* Ag2AuBr6 (space group #14): r2SCAN+rVV10 Ag 4d electron count per atom (filled states) 9.7, occupied Ag 4d band center relative to the Fermi level -3.42 eV, Au 5d electron count per atom (filled states) 9.2, occupied Au 5d band center relative to the Fermi level -4.66 eV, Br 4p electron count per atom (filled states) 5.3, occupied Br 4p band center relative to the Fermi level -2.79 eV